Simulation summary

crystal  system  functional  remark  result
a-SiO2 (4.1 OH/nm²)  reaction Mo(cht)(CO)3 → Mo(cht)(CO)2* + CO (Mo(cht)(CO)3 = tricarbonyl(cycloheptatriene)molybdenum) at a full inhibitor layer of butylphosphonic acid (bound by BuPO3H2 + OH* → PC4H10O3* + H2O; 3.4 per nm²), 1.45 nm² cell  ωB97M-V//r²SCAN+rVV10  not checked against measurements; from a constrained structure, not a true saddle; one patch of a glass that a learned potential made; the slab has a lower form  transition-state energy (relative to the separated reactants) 2.48 eV; activation barrier (from the adsorbed state) 3.30 eV; shift of the transition-state energy by the inhibitor (inhibited less uninhibited surface, each at its best site) 2.13 eV
bare W(110) surface  reaction [C2H5O]* + HfCp(NMe2)3 → NMe2* + [C2H5O]Hf(C5H5)(NMe2)2 (HfCp(NMe2)3 = (cyclopentadienyl)tris(dimethylamido)hafnium) at a full inhibitor layer of ethanol (bound by EtOH → C2H5O* + ½ H2; 6.7 per nm²), less one molecule per cell,, 1.48 nm² cell  optB88-vdW//r²SCAN+rVV10  not checked against measurements; a structure isn't fully relaxed; from a constrained structure, not a true saddle; the reference layer relaxed to a lower form  transition-state energy (relative to the separated reactants) 3.39 eV
amorphous Si3N4, surface groups: 4.3 NH2/nm² + 4.3 NH/nm²  reaction N-H* + HfCp(OMe)3 → N-Hf(C5H5)(OMe)2* + MeOH (HfCp(OMe)3 = (cyclopentadienyl)trimethoxohafnium) at a full inhibitor layer of acetylacetone (enol) (bound by Hacac + NH2* → C5H7O2* + NH3; 3.4 per nm²), 1.16 nm² cell  optB88-vdW//r²SCAN+rVV10  not checked against measurements; from a constrained structure, not a true saddle; its edge-sharing tetrahedra may be unusually reactive; one patch of a glass that a learned potential made; the slab has a lower form  transition-state energy (relative to the separated reactants) 3.58 eV; activation barrier (from the adsorbed state) 4.68 eV; shift of the transition-state energy by the inhibitor (inhibited less uninhibited surface, each at its best site) 4.21 eV
bare Ru(0001) surface  reaction Hf(NMe2)4 → C8H23HfN4* + H* (by C-H scission; Hf(NMe2)4 = tetrakis(dimethylamido)hafnium) at a full inhibitor layer of butylphosphonic acid (bound by BuPO3H2 → PC4H10O3* + ½ H2; 5.7 per nm²), 1.57 nm² cell  rev-vdW-DF2//r²SCAN+rVV10  not checked against measurements; a surface atom is drawn up, over an unknown barrier; from a constrained structure, not a true saddle; its electronic state is in doubt; the reference layer relaxed to a lower form  transition-state energy (relative to the separated reactants) 8.36 eV; activation barrier (from the adsorbed state) 8.92 eV; shift of the transition-state energy by the inhibitor (inhibited less uninhibited surface, each at its best site) 11.19 eV